First-principles data

monoclinic ordered VSi<sub>0.5</sub>Ge<sub>0.5</sub> [P2<sub>1</sub>] was studied in LAK (remark: doubtful: it includes the strain energy of another functional's geometry), where its heat of formation equals -0.29 eV atom⁻¹. rhombohedral ordered Ga<sub>0.5</sub>Al<sub>0.5</sub>O [R-3m] (+2.4% strain along the [1-100] axis, no transverse cell relaxation) was studied in r2SCAN meta-GGA, where its N(E) within ~0.2 eV of E<sub>F</sub> equals 0.017 states/eV per atom, its strain energy per atom equals 6.313 meV/atom and its σ (uniaxial, tension positive) equals 7.923 GPa. Within MACE-MPA-0 (machine-learned potential), PbTi2O5 [C2] (on the lattice of BaTi2O5) (remark: without LO-TO splitting) is found to have a maximum zone-center phonon frequency (no LO-TO splitting) of 788 cm^-1. monoclinic ordered Hg<sub>0.5</sub>Cd<sub>0.5</sub>Se [Cm] (at 4 gigapascals) was studied in r2SCAN meta-GGA (remark: without LO-TO splitting), where its maximum zone-center phonon frequency (no LO-TO splitting) equals 206 cm^-1.